Formula & Space group & Theory & Result \\
\hline
C17H16O3S & P-1 & r2SCAN+rVV10 & effective electron mass at 20° to the a direction 3.0 m_e; effective electron mass at 20° to the b* axis 14 m_e; electron m* at 9° relative to the c axis 32 m_e \\
NpZrS4 & C2/m & r2SCAN+rVV10 & hole effective mass mh* at 7° from [001] 2.4 m_e; mh* (∥ b) 6.2 m_e; hole effective mass at 7° from the a* axis 10 m_e \\
Ca-Ga-Al compound CaGaAl & Pnma & DFT (r2SCAN) & average volume per atom 21.5 Å3/atom \\
Sr-Cu-Bi compound SrCuBi & P63/mmc & r2SCAN+rVV10 & solar-weighted absorptance of an optically thick sample 54 %; visible light transmission (VLT) through a 10 nm film 15 %; width of the photon-energy range with hyperbolic dispersion 0.00 eV; ⟨ε2^inter⟩ (800–2500 nm) 4.9 \\
MgCd2WO6 (magnesium cadmium tungsten oxide) & P21/c & DFT (r2SCAN) & minimum W–O interatomic distance 1.92 Å; minimum Mg–O interatomic distance 2.07 Å; minimum Cd–O interatomic distance 2.25 Å \\
C12H10CuIN6 & P-1 & hybrid DFT (HSE06) & theoretical direct gap Eg^dir 2.29 eV; theoretical SOC-corrected band gap 2.21 eV; theoretical smallest same-k valence-to-conduction gap with SOC 2.22 eV \\
SrCu2Al3 & Cmcm & DFT (r2SCAN) & resistivity × MFP, worst axis 52.9 ×10⁻¹⁶ Ω m² \\
TmAgSi (thulium silver silicide) & P-62m & DFT (r2SCAN) & solar-weighted absorptance of an optically thick sample 51 %; visible light transmission (VLT) through a 10 nm film 25 %; width of the photon-energy range with hyperbolic dispersion 0.00 eV; ⟨ε2^inter⟩ (800–2500 nm) 20 \\